| Formula | Space group | System | Functional | Result |
|---|---|---|---|---|
| ordered W0.5Mo0.5S2 | P-6m2, no. 187 | -1% axial strain in the [11-20] direction | PBE+D3(BJ) | lattice parameter a 3.148 angstrom; c 12.12 angstrom; density ρ 6.556 g/cc; average nearest-neighbor distance ⟨dNN⟩ 2.398 angstrom; smallest first-neighbour distance of tungsten 2.402 angstrom; longest W bond length in the first coordination shell 2.410 angstrom |
| Dy2 Ni4 Si4 Tm1 | Immm, no. 71 | - | DFT (PBE) | lattice parameter a 4.027 angstrom; b 6.541 angstrom; c 13.24 angstrom |
| Cd3 Pt3 Sn2 | Pm, no. 6 | +1% axial strain in the [001] direction | DFT (PBEsol) | lattice parameter a 5.710 angstrom; b 4.274 angstrom; c 6.315 angstrom; density ρ 12.51 g/cc; average nearest-neighbor distance ⟨dNN⟩ 2.709 angstrom; smallest first-neighbour distance of tin 2.635 angstrom |
| Co1 Rh1 | P-6m2, no. 187 | (0001) in-plane biaxial strain of -1% | DFT (PBE) | lattice parameter a 2.633 angstrom; c 4.225 angstrom; density ρ 10.59 g/cc; average nearest-neighbor distance ⟨dNN⟩ 2.603 angstrom; smallest first-neighbour distance of rhodium 2.603 angstrom; longest Rh bond length in the first coordination shell 2.633 angstrom |